DFT results

## orthorhombic CoB(001)/cubic LaTe(100) stack
r²SCAN+rVV10 results
work of separation: 2.18 J/m²
shortest distance across: 2.36 Å
contact potential: 2.14 eV

## AlB2-type ThNi<sub>2</sub>(10-10)/cubic CdTe(110) stack
r²SCAN+rVV10 results
shortest distance across: 2.51 Å
interface dipole: 0.468 eV

## α-Li<sub>3</sub>N(10-10)/cubic Si(110) heterojunction
r²SCAN+rVV10 with HSE06 band edges results
valence offset (film less substrate): -0.137 eV
conduction offset (film less substrate): 0.754 eV

## Co6GaSn (P4/mmm)
DFT (r2SCAN) results
strain at the best match to InP(001) that keeps its symmetry: 2.6 %
smallest cell that fits InP(001) within 2%: 175 Å²
strain at the best simple match to InP(001) that keeps its symmetry: 2.6 %
strain at the best simple match to InP(001): 2.6 %

## orthorhombic OsAs<sub>2</sub>(101)/orthorhombic RuAs<sub>2</sub>(101) stack
r²SCAN+rVV10 results
work of separation: 3.44 J/m²
shortest distance across: 2.47 Å
interface dipole: 0.0694 eV

## bcc V(110)/tetragonal BaZrN<sub>2</sub>(001) stack, lattice match 2
r²SCAN+rVV10 results
remark: this method failed a lab check: work of separation
work of separation: 1.18 J/m²

## orthorhombic BaMgF<sub>4</sub>(010)/orthorhombic BaTiO<sub>3</sub>(010) stack
r²SCAN+rVV10 results
work of separation: 0.902 J/m²
shortest distance across: 2.57 Å
interface dipole: -0.128 eV

## bilayer HfS<sub>3</sub>
r²SCAN+rVV10 results
normal stiffness: 64.7 GPa/nm
shear stiffness: 19.6 GPa/nm
gap between the layers' outermost nuclei: 3.04 Å

## Ag(001) on VN(001) (rock salt structure)
r²SCAN+rVV10 results
work of separation: 1.34 J/m²
work of adhesion (at most twice the metal's surface energy): 1.34 J/m²
contact angle: 88.1 degrees
spacing: 2.40 Å

## Ag(001) on BaO(001) (rock salt structure)
r²SCAN+rVV10 results
spacing: 2.82 Å

## tetragonal ZnGeP<sub>2</sub>(100)/hexagonal Na<sub>3</sub>Sb(10-11) heterojunction
r²SCAN+rVV10 with HSE06 band edges results
valence offset (film less substrate): 0.158 eV
conduction offset (film less substrate): 1.14 eV

## Si<sub>1−x</sub>Ge<sub>x</sub> (x = 0.875)–Ge heterointerface, (110) orientation, at the in-plane lattice constant of Si<sub>0.625</sub>Ge<sub>0.375</sub>
HSE06 + SOC results
electron barrier from the first layer into the second: -0.0179 eV
hole barrier from the first layer into the second: -0.135 eV
computed first layer's gap: 0.646 eV
computed second layer's gap: 0.493 eV

## Fd-3m Si(111) on Fm-3m ThO2(111), fit 3
r²SCAN+rVV10 with HSE06 band edges results
valence offset (film less substrate): 3.18 eV
conduction offset (film less substrate): -1.74 eV

## L12 Ni<sub>3</sub>Si(100)/bcc W(100) stack
r²SCAN+rVV10 results
work of separation: 5.70 J/m²
shortest distance across: 2.36 Å
contact potential: 0.656 eV

## trigonal BaZnO<sub>2</sub>(01-12)/cubic ScNiSb(100) heterojunction
r²SCAN+rVV10 with HSE06 band edges results
valence offset (film less substrate): -2.88 eV
conduction offset (film less substrate): 0.738 eV

## R3m InSe(0001) on Fdd2 Ag2O3(110)
r²SCAN+rVV10 with HSE06 band edges results
valence offset (film less substrate): 0.862 eV
conduction offset (film less substrate): 0.286 eV

## P-3m1 BaMg2Bi2(0001) on P-3m1 SnSe2(0001)
r²SCAN+rVV10 with HSE06 band edges results
valence offset (film less substrate): 1.43 eV
conduction offset (film less substrate): 0.736 eV

## hexagonal Be(0001)/hexagonal Sc<sub>2</sub>O<sub>2</sub>S(0001) stack
r²SCAN+rVV10 results
remark: this method failed a lab check: work of separation
work of separation: 0.805 J/m²

## cubic Ca(100)/hexagonal CaIn<sub>2</sub>P<sub>2</sub>(10-12) stack, lattice match 4
r²SCAN+rVV10 results
shortest distance across: 2.78 Å
interface dipole: -1.48 eV

## tetragonal TaAs(101)/tetragonal SrGa<sub>4</sub>(101) stack
r²SCAN+rVV10 results
work of separation: 2.17 J/m²
shortest distance across: 2.40 Å
contact potential: 0.552 eV

## cubic ZrRh<sub>3</sub>(100)/fcc Cu(100) stack
r²SCAN+rVV10 results
work of separation: 3.59 J/m²
shortest distance across: 2.39 Å
contact potential: 0.199 eV

## P21/c LaVO4(001) on C2/c Ta2O5(111)
r²SCAN+rVV10 results
work of separation: 1.34 J/m²
shortest distance across: 2.02 Å
interface dipole: -0.816 eV

## Fm-3m TaC(100) on P-3m1 ZrSe2(0001)
r²SCAN+rVV10 with HSE06 band edges results
remark: this method failed a lab check: a barrier's change between two metals on one substrate
electron barrier: 0.145 eV
hole barrier: 0.700 eV

## alpha-ThSi2-type lanthanum disilicide (#141)
DFT (r2SCAN) results
shear modulus: 42 GPa
Young's modulus: 107 GPa